- gas-phase dissociative ionization e⁻ + AlH2(OiPr) → AlH(OiPr) + H⁺ + 2 e⁻: ωB97M-V//ωB97X-D3(BJ) (remark: not checked against measurements) thermochemical threshold Eth(0 K) 17.10 eV
- Cl atom elimination from CuCl(N₂) upon gas-phase electron capture to leave the Cu(N₂)⁻ anion: B2GP-PLYP-D3(BJ)//ωB97X-D3(BJ) (remark: not checked against measurements) thermochemical threshold Eth(0 K) 3.73 eV
- H⁺ fragment ion production via e⁻ + HfH₃Cl → HfH₂Cl + H⁺ + 2e⁻ in the gas phase: CCSD(T)//ωB97X-D3(BJ) (remark: not checked against measurements) thermochemical threshold Eth(0 K) 16.95 eV
- gas-phase dissociative ionization e⁻ + MoCl4(OEt) → MoCl3(OEt)⁺ + Cl + 2 e⁻: PBE0-D3(BJ)//ωB97X-D3(BJ) (remark: not checked against measurements) thermochemical threshold Eth(0 K) 10.32 eV
- electron-impact fragmentation of SiF₂(NH₂)₂ gas into the positive ion SiF₂(NH₂)⁺ and the negative ion NH₂⁻: ωB97M-V//ωB97X-D3(BJ) (remark: not checked against measurements) thermochemical threshold Eth(0 K) 11.86 eV
- the gas-phase dissociative electron attachment e⁻ + WHCl4 → WCl4 + H⁻: ωB97M-V//ωB97X-D3(BJ) (remark: not checked against measurements) thermochemical threshold Eth(0 K) 1.06 eV
- the gas-phase dissociative electron attachment e⁻ + AlEt2Cl → AlEtCl⁻ + C2H5: r2SCAN-D4//ωB97X-D3(BJ) (remark: not checked against measurements) thermochemical threshold Eth(0 K) 1.61 eV
- the gas-phase dissociative ionization e⁻ + SiOF2 → SiOF⁺ + F + 2 e⁻: CCSD(T)//ωB97X-D3(BJ) (remark: not checked against measurements) thermochemical threshold Eth(0 K) 16.24 eV
- gas-phase dissociative ionization e⁻ + ZrCl2(OtBu) → ZrCl2⁺ + OtBu + 2 e⁻: r2SCAN-D4//ωB97X-D3(BJ) (remark: not checked against measurements) thermochemical threshold Eth(0 K) 12.45 eV
- I⁻ + ZnCl⁺ ion-pair channel of gas-phase ZnClI under electron impact: r2SCAN-D4//ωB97X-D3(BJ) (remark: not checked against measurements) thermochemical threshold Eth(0 K) 9.36 eV
- gas-phase dissociative ionization e⁻ + SiMe(NH2)3 → SiMe(NH2)2⁺ + NH2 + 2 e⁻: B2GP-PLYP-D3(BJ)//ωB97X-D3(BJ) (remark: not checked against measurements) thermochemical threshold Eth(0 K) 10.08 eV
- the gas-phase ion-pair formation e⁻ + PtS → Pt⁺ + S⁻ + e⁻: ωB97M-V//ωB97X-D3(BJ) (remark: not checked against measurements; unsure, as CCSD(T) disagrees; includes a large, rough spin-orbit shift) thermochemical threshold Eth(0 K) 10.24 eV